Computed values

Task: estimate the r²SCAN result for the (10-11) surface of Zr2InN (P63/mmc) (ending in N over In and, on the other side, ending in In over Zr).
Answer: mean surface energy 1.59 J/m² and mean tensile surface stress averaged over directions 1.0 N/m

Task: estimate the r²SCAN result for a (001) slab of orthorhombic LaNi2In (Pmma) (terminated by In over La).
Answer: surface energy 0.66 J/m²

Q: What does r²SCAN with HSE06 band edges give for zirconium on the lanthanum site (ZrLa) in H-lanthanum orthoborate (Δμ at the growth limit of lowest defect ΔHf) (remark: further charges may be stable)?
A: The formation energy with Fermi level at valence band top (charge +1) is -2.53 eV, the formation energy with Fermi level at valence band top (charge 0) is 2.35 eV, the formation energy with Fermi level at valence band top (charge -1) is 7.73 eV, the formation energy with Fermi level at valence band top (charge -2) is 13.43 eV and the formation energy with Fermi level at valence band top (charge -3) is 18.73 eV.

Q: What does r²SCAN with HSE06 band edges give for phosphorus on the silicon site (PSi) in triclinic Rb2Li2SiO4 (P-1) (remark: further charges may be stable)?
A: The transition level above valence band (+1/-1) is 5.18 eV and the transition level below conduction band (+1/-1) is 0.55 eV.

Q: What does HSE06 give for antimony on the tellurium site (SbTe) in B3 beryllium telluride (remark: further charges may be stable)?
A: The transition level above valence band (0/-1) is 0.58 eV and the transition level below conduction band (0/-1) is 2.11 eV.

Task: estimate the r²SCAN result for fluorine on the oxygen site neighboring a vacant hafnium site (FO–VHf) in tetragonal hafnium(IV) silicate (I4_1/amd).
Answer: lowest energy found relative to the nearest pair (charge -3, 4.04 Å apart) 1.51 eV, lowest energy found relative to the nearest pair (charge -3, 4.24 Å apart) 1.10 eV, lowest energy found relative to the nearest pair (charge -3, 4.35 Å apart) 1.28 eV, lowest energy found relative to the nearest pair (charge -3, 4.53 Å apart) 1.13 eV and lowest energy found relative to the nearest pair (charge -3, 4.89 Å apart) 1.25 eV

Task: estimate the r²SCAN with HSE06 band edges result for marcasite-type osmium ditelluride.
Answer: p type limit above valence band -0.66 eV and n type limit below conduction band -0.26 eV

Task: estimate the r²SCAN+rVV10 with HSE06 band edges result for a vacant tellurium site (VTe) in orthorhombic ordered GeTe0.25Se0.75 (Pmn2_1) (remark: further charges may be stable; By its imaginary polar vibration the perfect crystal would distort at 0 K, and these numbers are for the undistorted form).
Answer: unpaired electrons (charge +1) 1 and unpaired electrons (charge 0) 0.00

Task: estimate the r²SCAN+rVV10 result for the (110) surface of Ag2CdGeTeSe3 (Cm) (ending in half a plane of Se over Cd and, on the other side, ending in half a plane of Se over Ag and Se).
Answer: mean surface energy 0.51 J/m² and mean tensile surface stress averaged over directions 0.3 N/m

Task: estimate the HSE06 result for aluminum on the hafnium site neighboring titanium on the hafnium site (AlHf–TiHf) in monoclinic ordered Hf0.5Zr0.5O2 (Pc) (alloy with ordered site occupancy) (remark: Al_Hf–Ti_Hf can rearrange into a lower defect).
Answer: net spin moment (charge 0) 1 μB, net spin moment (charge -1) 0 μB, net spin moment (charge -2) 1 μB and net spin moment (charge -3) 2 μB

Q: What does r²SCAN give for a (100) slab of clathrate-I Ba4Au3Si20 (terminated by 2 Si over 4 Si)?
A: The work function is 4.60 eV.

Task: estimate the r²SCAN result for a (10-10) slab of hexagonal Au2Ga2Sn (P6_3/mmc) (terminated by half a plane of Sn over AuGa).
Answer: outer atoms move out from slab middle (Sn) -0.29 Å

Task: estimate the r²SCAN result for a neutral Ni vacancy in Ni4GeSi3 (P21/m) (site 2e at 0.01 0.25 0.59, Ni-rich).
Answer: unrelaxed formation energy 2.02 eV and change of net moment 0.0 μB

Q: What does r²SCAN give for a (010) slab of orthorhombic Ca3CrN3 (Cmcm) (terminated by Ca over Ca2N3) (remark: The ionisation energy lies outside the usual range, so it may be wrong)?
A: The outer atoms move out from slab middle (Ca) is 0.09 Å.

Task: estimate the r²SCAN with HSE06 band edges result for nickel on the magnesium site (NiMg) in tetragonal ordered Mg0.25Zn0.75Se (I-42m) (Δμ at the growth limit of lowest defect ΔHf).
Answer: formation energy with Fermi level at valence band top (charge +2) 0.70 eV, formation energy with Fermi level at valence band top (charge +1) 0.02 eV, formation energy with Fermi level at valence band top (charge 0) 0.45 eV, formation energy with Fermi level at valence band top (charge -1) 2.52 eV and formation energy with Fermi level at valence band top (charge -2) 5.95 eV

Q: What does r²SCAN give for SrTiO3 (R-3c)?
A: The formation energy is -3.45 eV per atom.
When SrTiO3 (cubic, Pm-3m) is measured, the formation enthalpy is -1684 kJ/mol.